formula, symmetry, case, theory, remark, result
Sr2FeTaO6, "P21/c, no. 14", -, r2SCAN+rVV10, not the ground state, maximum spin magnetic moment on a single atom 4.081 μB
InGa5P2As4, "Pmm2, no. 25", "neutral As vacancy (site 4 of 4), 24-atom supercell", HSE06 hybrid DFT, doubtful, net spin magnetisation per cell 0.250 μB; maximum spin magnetic moment on a single atom 0.037 μB
In6NP2As3, P1, "Sn substituting for As (site 1 of 3), 1 in 12", PET-OMAD-S (machine-learned potential), -, ΔE_sub 1.6 eV
MgIrZn, "Imma, no. 74", -, DFT (PBEsol), -, D(E) averaged from about 0.4 eV below to about 0.4 eV above E_F 0.560 states/eV per atom; Hill-averaged shear modulus G_H 66.45 GPa; VRH Young's modulus 172.5 GPa; Poisson's ratio ν_H in the Hill approximation 0.298
Nd2CN2O2, "P-3m1, no. 164", -, HSE12, -, total magnetic moment per atom 0.9 μB/atom
Cs2NH5, "Cm, no. 8", -, sX-LDA, -, electron band mass 1.10 mₑ
Bi4AlGa3O12, "P2, no. 3", -, mBEEF, doubtful: it includes the strain energy of another functional's geometry, mixing energy relative to BiGaO3 and BiAlO3 in the Pcca structure 1.763 meV/atom
hexagonal Ga2S3, -, "S-site Sb (site 1 of 3), site fraction 1/18", PBEsol+D3, doubtful: it includes the strain energy of another functional's geometry, ΔE_sub 2.1 eV
WRh, -, "(110) film, about 8 Å thick ({100} on the underlying cubic axes), with Ir for the outermost Rh", r2SCAN meta-GGA, -, calculated energy band gap 0.0 eV
L12 PdCu3, "Pm-3m, no. 221", "Cu-site As, 16.7% As-doped", r2SCAN meta-GGA, -, average distance from the impurity site to the 12 nearest atoms 2.635 angstrom; lattice volume change on a per-atom basis 4.431 %
Ba2Ca2Ag4Te3SF4, "I4mm, no. 107", -, SevenNet-l3i5 (machine-learned potential), -, max. Γ phonon freq. (computed cell) 287.7 cm^-1; mixing energy relative to BaCaAg2Te2F2 and BaCaAg2S2F2 in the P4mm structure 12.26 meV/atom
Al4CN2O, "I-42m, no. 121", "neutral C-on-N antisite defect, 40-atom supercell", r2SCAN+D3(BJ), -, calculated largest gap near E_F 1.749 eV; calculated ε(lowest unoccupied) − ε(highest occupied) 0.549 eV
Ba3Sc2NbO9, "P-3m1, no. 164", "neutral Nb-on-Sc antisite defect, 30-atom supercell", DFT (PBEsol), -, average outward displacement of the defect's nearest neighbors -0.087 angstrom; maximum atomic displacement in the host lattice 0.097 angstrom
BaBiBS4, "P-1, no. 2", "B-site Zn, site fraction 1/6", DFT-LDA, doubtful: it includes the strain energy of another functional's geometry, ΔE_sub 1.5 eV
HfSe2, C2/m, -, r2SCAN+D3(BJ), -, V/N 25 Å³/atom
Ta2Sn3SSe9, "P1, no. 1", "neutral Se vacancy (site 9 of 9), 30-atom supercell, referenced to the pure elements", vdW-DF3-opt1, doubtful: it includes the strain energy of another functional's geometry, formation enthalpy 1.2 eV
Nb2In, I4/mmm, "Cr substituting for Nb, 1 in 18", r2SCAN+rVV10, -, ΔE_sub 0.9 eV
rock salt CdO, -, "Cd-site As, site fraction 1/16", r2SCAN meta-GGA, -, a-axis length 4.736 angstrom; average distance from the impurity site to the 6 nearest atoms 2.295 angstrom; lattice volume change on a per-atom basis 1.901 %
Ag2CdP2S6, "C2/c, no. 15", "free-standing 2D crystal, 2 monolayers", HSE06+D3, -, ionization potential (IP) 6.8 eV
SrIrZn2, "P63/mmc, no. 194", "Zn-site Au, site fraction 1/16", r2SCAN+SOC, -, D(E) averaged from about 0.4 eV below to about 0.4 eV above E_F 0.507 states/eV per atom
ScAgGa, "P-6m2, no. 187", "neutral Ag-on-Ga antisite defect, 36-atom supercell, referenced to the pure elements", r2SCAN+SOC, -, formation enthalpy 1.1 eV
CuFeCoSnGe, "Pmma, no. 51", -, vdW-DF2, -, D(E) averaged from about 0.4 eV below to about 0.4 eV above E_F 0.832 states/eV per atom; spin polarization near the Fermi level -15.02 %; maximum spin magnetic moment on a single atom 1.688 μB
γ-CsPbI3, -, -, HSE06 hybrid DFT, -, calculated energy band gap 3.2 eV
LaGaAl2O6, "P-1, no. 2", -, r2SCAN meta-GGA, -, V/N 12 Å³/atom